Calculated properties

Formula & Symmetry & System & Method & Result \\
\hline
monoclinic As1 Ge5 Nb3 & C2 & - & r2SCAN+rVV10 & mass density 8.22 g cm⁻³; decomposition energy (negative if stable) 58 meV/atom; cohesion energy 5.22 eV atom⁻¹; electronic density of states at the Fermi level N(E$_F$) 0.30 per eV per atom \\
tetragonal Ca1 Co7 Er3 Si7 & P4/nmm & - & DFT-PBEsol & mass density 7.24 g cm⁻³; electronic density of states at the Fermi level N(E$_F$) 0.51 per eV per atom \\
orthorhombic As2 Ge1 Rh6 Si1 & Amm2 & - & DFT-PBEsol & mass density 9.12 g cm⁻³; decomposition energy (negative if stable) 52 meV/atom; electronic density of states at the Fermi level N(E$_F$) 0.43 per eV per atom \\
orthorhombic As1 Rb1 S5 Se1 & Pmn2$_1$ & - & r2SCAN+rVV10 & mass density 2.93 g cm⁻³; decomposition energy (negative if stable) 58 meV/atom; cohesion energy 3.09 eV atom⁻¹ \\
ScNi4Ge & Cmmm & - & DFT (r2SCAN) & mass density 7.53 g cm⁻³; decomposition energy (negative if stable) 7 meV/atom; cohesion energy 4.87 eV atom⁻¹; electronic density of states at the Fermi level N(E$_F$) 0.67 per eV per atom \\
Mn5RhIr4Pd & P4/mmm & - & DFT (r2SCAN) & mass density 13.78 g cm⁻³; decomposition energy (negative if stable) 16 meV/atom; cohesion energy 5.36 eV atom⁻¹; electronic density of states at the Fermi level N(E$_F$) 0.61 per eV per atom \\
rhombohedral Nb3 O6 Y1 & R$\bar{3}$c & - & DFT (r2SCAN) & mass density 6.03 g cm⁻³; cohesion energy 7.02 eV atom⁻¹ \\
rhombohedral Fe3 Ga2 Te2 & R$\bar{3}$m & spin-unpolarized & DFT (r2SCAN) & mass density 7.70 g cm⁻³; cohesion energy 3.20 eV atom⁻¹; electronic density of states at the Fermi level N(E$_F$) 0.897 per eV per atom \\